pristine Ru(0001), surface Ru atom (bonded to 9 Ru, and to Si of the adsorbate; level with the adsorbate-free surface's top heavy atom) beside reacted SiMeCl3 (split into CH3Cl2Si (on Ru) and Cl (on Ru)), adsorption density 0.99 nm⁻²
functional: r2SCAN+rVV10
remark: other products may be lower
minimum Ru–Ru bond length: 2.59 angstrom
longest Ru-Ru bond distance: 2.74 angstrom
Ru–Si(ads) bond length: 2.30 angstrom